DFT results

| Compound | Space group | System | Theory | Remark | Result |
|---|---|---|---|---|---|
| FePt2Ni6 | C2/m | - | AM05 | - | magnetization M 0.78 μB/atom |
| In5N2AsSb2 | Cm | - | r²SCAN | - | cell volume per atom 24.5 Å3/atom |
| Ga6Se5S | P3m1 | neutral Se vacancy (V_{Se}) (site 2 of 5), 36-site supercell, all Δμ = 0 relative to the elemental phases | r2SCAN+D3(BJ) | - | ΔEf 3.18 eV |
| Ti8In | I4/mmm | (100) slab, film thickness 4.4 Å | r²SCAN | - | density of states N(E) averaged over approximately EF ± 0.2 eV 1.611 states/eV per atom |
| BeAg2SiSe4 | I-4 | - | HSE06 | - | theoretical density 5.277 g/cm^3; average nearest-neighbor distance 2.353 angstrom; unit-cell parameter a 5.902 angstrom; lattice constant c 10.28 angstrom; mean nearest-neighbour (NN) distance of selenium for a coordination number of 4 2.465 angstrom |
| Al2AsSb | Amm2 | - | TASK | - | density of states N(E) averaged over approximately EF ± 0.4 eV 0.298 states/eV per atom |
| ScZr2Al | P4/mmm | neutral N interstitial, 32-atom cell, from the pure elements | r²SCAN | - | ΔEf -3.81 eV |
| PdCuSn | I4/mmm | - | PET-MAD-S 1.6 (machine-learned potential) | without LO-TO splitting | maximum zone-center phonon frequency (no LO-TO splitting) 200 cm⁻¹ |
| AsP | R-3m | - | HSE06+D3(BJ) | - | density of states N(E) averaged over approximately EF ± 0.2 eV 0.074 states/eV per atom |
| YNbSe4 | C2/c | - | LDA | doubtful: it includes the strain energy of another functional's geometry | formation enthalpy -1.16 eV per atom |
| La2NSeF | C2/m | (110) surface, 3.8 Å film | r²SCAN | doubtful: the cells may differ in a second way, such as a distortion that only some of them made, so their differences needn't come from the stated change | valence band maximum below the vacuum level 3.76 eV |
| PtGaSi | P4/nmm | neutral Si antisite on the Ga site (Si_{Ga}), 24-site supercell, all Δμ = 0 relative to the elemental phases | optB88-vdW | doubtful: it includes the strain energy of another functional's geometry | ΔEf 0.30 eV |
| AcLaTl2TeSe3 | Pm | - | HSE06 | - | Hill shear modulus 17.56 GPa; Hill-averaged Young's modulus 44.37 GPa; mixing energy relative to AcLaTl2Se4 and AcLaTl2Te4 in the P2/m structure 2.817 meV atom⁻¹; νH 0.264; longitudinal wave speed cL in a polycrystal 2.850 km s⁻¹; vt (polycrystal) 1.614 km s⁻¹ |
| BaAu11Zn | P-1 | neutral N interstitial (N_{i}), 26-site supercell, all Δμ = 0 relative to the elemental phases | GGA-PBEsol | - | ΔEf 2.37 eV |
| Ni5Al3 | Pbam | (100) slab, film thickness 7.4 Å | r2SCAN-L | - | work function φ 4.40 eV |
| C | Fd-3m | Ga substituting for C, 1 in 54 | SCAN | doubtful: it includes the strain energy of another functional's geometry | ΔE_sub 8.76 eV |